Relaxed structures from a DFT study of Cu(dmap)2 adsorbed on Al-terminated θ-CuAl2(001) precovered with 2.7 CH3CH(CH2)CH3 per nm²

They can include metastable forms and reference structures, such as a clean host or a free molecule. Learned potentials proposed many of the starting structures, and made any amorphous part.

A slab (Al80C30Cu31H69N2O2), relaxed in rev-vdW-DF2 with the first 60 atoms held:
214
Lattice="13.5152 0 0 0 13.5152 0 0 0 27.5" pbc="T T F"
Al 2.275 0.068 6
Al 5.474 0.428 6
Al 13.447 2.275 6
Al 3.131 2.635 6
Al 7.681 2.771 6
Al 10.88 3.131 6
Al 5.338 4.978 6
Al 8.537 5.338 6
Al 13.087 5.474 6
Al 2.771 5.834 6
Al 10.744 7.681 6
Al 0.428 8.041 6
Al 4.978 8.177 6
Al 8.177 8.537 6
Al 2.635 10.384 6
Al 5.834 10.744 6
Al 10.384 10.88 6
Al 0.068 11.24 6
Al 8.041 13.087 6
Al 11.24 13.447 6
Cu 0 0 7.218
Cu 9.461 1.352 7.218
Cu 5.406 2.703 7.218
Cu 1.352 4.055 7.218
Cu 10.812 5.406 7.218
Cu 6.758 6.758 7.218
Cu 2.703 8.109 7.218
Cu 12.164 9.461 7.218
Cu 8.109 10.812 7.218
Cu 4.055 12.164 7.218
Al 3.987 0.924 8.435
Al 7.186 1.284 8.435
Al 11.736 1.419 8.435
Al 1.419 1.779 8.435
Al 9.393 3.627 8.435
Al 12.591 3.987 8.435
Al 3.627 4.122 8.435
Al 6.826 4.482 8.435
Al 1.284 6.33 8.435
Al 4.482 6.69 8.435
Al 9.033 6.826 8.435
Al 12.232 7.186 8.435
Al 6.69 9.033 8.435
Al 9.889 9.393 8.435
Al 0.924 9.529 8.435
Al 4.122 9.889 8.435
Al 12.096 11.736 8.435
Al 1.779 12.096 8.435
Al 6.33 12.232 8.435
Al 9.529 12.591 8.435
Cu 0 0 9.653
Cu 9.461 1.352 9.653
Cu 5.406 2.703 9.653
Cu 1.352 4.055 9.653
Cu 10.812 5.406 9.653
Cu 6.758 6.758 9.653
Cu 2.703 8.109 9.653
Cu 12.164 9.461 9.653
Cu 8.109 10.812 9.653
Cu 4.055 12.164 9.653
Al 5.48 0.415 10.748
Al 10.708 7.694 10.745
Al 2.282 0.05 10.845
Al 13.424 2.273 10.79
Al 7.664 2.786 10.832
Al 10.869 3.107 10.849
Al 5.274 5.007 10.836
Al 13.132 5.412 10.83
Al 2.786 5.824 10.753
Al 0.428 7.952 10.768
Al 8.193 8.543 10.777
Al 2.634 10.41 10.778
Al 0.102 11.251 10.754
Al 7.986 13.093 10.758
Al 11.236 13.42 10.807
Al 3.141 2.65 10.889
Al 8.509 5.332 10.863
Al 4.989 8.159 10.86
Al 5.861 10.771 10.875
Al 10.368 10.814 10.888
Cu 5.364 2.723 12.104
Cu 10.791 5.376 12.057
Cu 6.774 6.773 12.136
Cu 2.751 8.084 12.132
Cu 4.078 12.143 12.136
Cu 9.425 1.392 12.151
Cu 1.411 4.04 12.168
Cu 12.101 9.356 12.206
Cu 8.108 10.827 12.161
Cu 13.513 13.504 12.162
Al 0.967 9.691 12.794
Al 12.456 7.026 12.934
Al 9.572 12.602 12.94
Al 7.052 1.044 12.954
Al 1.506 1.735 13.037
Al 12.593 3.725 13.037
Al 6.778 4.49 13.042
Al 9.204 7.171 13.032
Al 4.226 9.864 12.991
Al 12.072 11.708 12.999
Al 4.055 0.883 13.075
Al 6.731 9.034 13.072
Al 9.286 3.659 13.208
Al 11.617 1.249 13.343
Al 1.851 6.155 13.289
Al 1.952 12.444 13.469
Al 3.668 4 13.57
Al 4.64 6.859 13.552
Al 6.25 12.032 13.585
Al 9.962 9.754 13.692
O 0.296 6.692 14.262
Cu 11.087 5.427 14.383
O 9.63 3.9 14.972
H 1.827 10.475 15.041
H 0.42 8.544 15.193
C 1.691 11.549 15.293
H 9.069 1.979 15.407
H 11.709 8.148 15.414
N 11.47 1.087 15.521
H 4.108 2.258 15.475
C 4.122 3.368 15.467
H 5.198 3.631 15.537
C 4.778 7.409 15.517
C 0.238 7.483 15.477
H 0.615 11.626 15.546
H 13.203 13.386 15.533
H 9.572 0.139 15.612
H 7.107 0.871 15.605
H 7.155 5.809 15.559
H 4.189 8.346 15.582
H 9.265 11.292 15.595
C 6.205 11.722 15.597
H 10.972 12.566 15.594
H 13.51 1.624 15.677
H 6.777 8.245 15.658
C 9.578 10.234 15.662
H 11.749 3.13 15.831
H 1.407 3.784 15.821
H 8.619 9.69 15.787
H 5.496 10.888 15.758
C 9.621 2.808 15.89
H 7.191 11.313 15.878
C 12.846 0.804 15.984
H 2.316 7.362 15.998
H 12.338 10.337 16.037
C 10.594 13.513 15.985
H 4.202 6.649 16.076
H 9.75 7.273 16.136
C 12.336 7.506 16.056
C 11.054 2.351 16.182
N 11.595 6.233 16.216
H 3.596 11.685 16.243
H 4.912 13.34 16.24
H 2.527 0.454 16.275
C 6.099 7.601 16.265
C 1.347 7.08 16.428
C 6.798 6.264 16.499
C 2.543 11.813 16.539
C 6.913 0.451 16.607
H 1.362 6.005 16.632
C 5.858 12.867 16.566
C 1.934 3.442 16.73
C 3.4 3.873 16.719
H 13.16 4.877 16.671
H 3.431 4.978 16.72
H 1.865 2.345 16.759
H 9.665 5.628 16.79
C 10.26 6.543 16.779
H 7.878 3.568 16.928
H 7.862 0.049 17.003
H 6.101 5.554 16.976
H 12.412 7.998 17.045
C 10.369 10.029 16.97
C 11.815 10.542 16.986
H 12.86 0.717 17.085
H 10.426 8.948 17.138
C 2.366 13.228 17.075
H 10.577 13.489 17.091
C 8.872 3.167 17.171
C 12.295 5.337 17.156
H 7.66 6.38 17.172
H 11.874 11.622 17.172
H 6.593 1.277 17.261
H 11.205 2.206 17.271
H 2.463 9.76 17.287
H 1.243 7.62 17.382
H 11.61 4.549 17.483
H 5.384 9.284 17.467
H 1.349 13.366 17.475
H 1.406 3.826 17.62
C 5.871 8.308 17.607
C 2.236 10.781 17.633
H 8.744 2.271 17.796
H 9.414 3.913 17.771
H 10.349 6.946 17.808
H 12.387 10.063 17.798
H 1.168 10.819 17.905
H 3.071 13.445 17.892
C 4.095 3.393 18.001
H 5.146 3.718 18.029
H 12.627 5.901 18.049
C 5.675 12.338 17.996
H 4.085 2.291 18.051
H 6.82 8.476 18.145
H 4.909 11.552 18.051
H 9.459 11.683 18.08
H 8.592 10.144 18.242
C 9.595 10.593 18.172
H 5.22 7.694 18.254
H 6.622 11.899 18.352
H 2.822 10.966 18.547
H 5.394 13.144 18.695
H 3.596 3.779 18.905
H 10.125 10.399 19.119

A slab (Al80C20Cu30H45), relaxed in rev-vdW-DF2 with the first 60 atoms held:
175
Lattice="13.5152 0 0 0 13.5152 0 0 0 27.5" pbc="T T F"
Al 2.275 0.068 6
Al 5.474 0.428 6
Al 13.447 2.275 6
Al 3.131 2.635 6
Al 7.681 2.771 6
Al 10.88 3.131 6
Al 5.338 4.978 6
Al 8.537 5.338 6
Al 13.087 5.474 6
Al 2.771 5.834 6
Al 10.744 7.681 6
Al 0.428 8.041 6
Al 4.978 8.177 6
Al 8.177 8.537 6
Al 2.635 10.384 6
Al 5.834 10.744 6
Al 10.384 10.88 6
Al 0.068 11.24 6
Al 8.041 13.087 6
Al 11.24 13.447 6
Cu 0 0 7.218
Cu 9.461 1.352 7.218
Cu 5.406 2.703 7.218
Cu 1.352 4.055 7.218
Cu 10.812 5.406 7.218
Cu 6.758 6.758 7.218
Cu 2.703 8.109 7.218
Cu 12.164 9.461 7.218
Cu 8.109 10.812 7.218
Cu 4.055 12.164 7.218
Al 3.987 0.924 8.435
Al 7.186 1.284 8.435
Al 11.736 1.419 8.435
Al 1.419 1.779 8.435
Al 9.393 3.627 8.435
Al 12.591 3.987 8.435
Al 3.627 4.122 8.435
Al 6.826 4.482 8.435
Al 1.284 6.33 8.435
Al 4.482 6.69 8.435
Al 9.033 6.826 8.435
Al 12.232 7.186 8.435
Al 6.69 9.033 8.435
Al 9.889 9.393 8.435
Al 0.924 9.529 8.435
Al 4.122 9.889 8.435
Al 12.096 11.736 8.435
Al 1.779 12.096 8.435
Al 6.33 12.232 8.435
Al 9.529 12.591 8.435
Cu 0 0 9.653
Cu 9.461 1.352 9.653
Cu 5.406 2.703 9.653
Cu 1.352 4.055 9.653
Cu 10.812 5.406 9.653
Cu 6.758 6.758 9.653
Cu 2.703 8.109 9.653
Cu 12.164 9.461 9.653
Cu 8.109 10.812 9.653
Cu 4.055 12.164 9.653
Al 13.367 2.307 10.724
Al 3.103 2.558 10.743
Al 2.845 5.821 10.739
Al 5.497 0.427 10.803
Al 10.835 3.159 10.826
Al 5.411 4.965 10.847
Al 10.723 7.683 10.791
Al 0.422 8.045 10.796
Al 4.999 8.216 10.775
Al 8.187 8.523 10.816
Al 5.818 10.757 10.83
Al 10.396 10.913 10.796
Al 8.035 13.109 10.809
Al 11.249 13.462 10.838
Al 7.709 2.814 10.858
Al 8.551 5.301 10.894
Al 13.061 5.476 10.858
Al 2.591 10.406 10.872
Al 0.102 11.226 10.872
Al 2.243 13.506 10.864
Cu 9.477 1.387 12.133
Cu 5.457 2.761 12.15
Cu 1.288 4.082 12.09
Cu 2.68 8.156 12.096
Cu 12.188 9.485 12.111
Cu 8.095 10.813 12.114
Cu 10.834 5.365 12.173
Cu 6.786 6.7 12.157
Cu 3.989 12.167 12.185
Cu 0.028 13.474 12.163
Al 3.966 1.031 12.996
Al 11.898 1.627 12.976
Al 1.418 1.866 13.006
Al 3.544 4.193 12.986
Al 1.252 6.342 13.005
Al 4.418 6.732 13.009
Al 7.19 1.225 13.079
Al 9.09 6.932 13.075
Al 12.211 7.193 13.061
Al 6.698 9.004 13.106
Al 9.905 9.419 13.1
Al 4.227 9.852 13.061
Al 11.972 11.772 13.057
Al 6.322 12.274 13.099
Al 9.504 12.602 13.103
Al 0.762 9.042 13.405
Al 9.931 3.438 13.467
Al 12.766 4.192 13.593
Al 6.165 4.699 13.591
Al 1.964 12.778 13.657
H 10.138 1.02 15.339
C 0.892 9.604 15.312
C 9.5 3.769 15.392
H 8.793 4.616 15.41
H 2.814 7.563 15.411
H 1.697 10.353 15.407
H 5.212 2.263 15.467
H 1.69 2.985 15.46
H 13.46 10.145 15.502
H 12.85 12.914 15.49
C 12.882 4.574 15.584
C 6.13 4.879 15.597
H 12.259 5.476 15.745
H 6.118 5.978 15.736
C 2.214 12.841 15.672
H 2.666 0.333 15.764
H 10.431 4.186 15.808
H 4.017 4.466 15.815
H 1.341 5.452 15.825
H 8.043 2.259 15.923
H 3.04 12.138 15.899
H 7.068 4.532 16.048
H 13.478 0.945 16.085
H 12.326 3.74 16.053
H 0.422 7.669 16.152
C 9.992 1.461 16.339
C 9.014 2.636 16.308
C 0.685 4.725 16.349
C 4.958 4.245 16.363
C 2.534 7.998 16.384
C 1.095 8.517 16.383
C 13.322 13.405 16.36
C 5.105 2.724 16.464
C 1.422 3.394 16.451
H 3.238 8.824 16.592
H 10.979 1.792 16.704
C 1.115 12.713 16.741
H 0.882 11.646 16.868
H 9.637 0.662 17.009
H 4.236 2.261 16.958
H 0.783 2.655 16.959
H 2.349 3.488 17.033
H 6 2.462 17.05
H 2.682 7.226 17.155
H 12.598 13.373 17.189
C 8.801 3.146 17.74
H 4.684 5.951 17.704
H 8.118 4.007 17.777
C 4.831 4.862 17.763
C 0.421 5.25 17.768
H 13.373 6.194 17.752
C 0.729 9.034 17.781
H 13.209 9.41 17.81
H 1.869 0.782 18.046
H 1.397 9.858 18.078
C 1.635 13.221 18.093
H 9.765 3.471 18.166
H 3.984 4.431 18.322
H 13.336 4.515 18.33
H 5.746 4.676 18.348
H 1.359 5.414 18.323
H 8.393 2.357 18.393
H 2.556 12.693 18.385
H 0.825 8.239 18.537
H 0.888 13.071 18.889
